We ran r2SCAN on La<sub>8</sub>CuSn<sub>2</sub> in C2/m, no. 12 and found that its electronic density of states at the Fermi level N(E<sub>F</sub>) is 0.96 per eV per atom.

We ran r2SCAN on Mg<sub>3</sub>Pt<sub>3</sub>CuZn<sub>2</sub> in P-62m, no. 189 and found that its electronic density of states at the Fermi level N(E<sub>F</sub>) is 0.26 per eV per atom.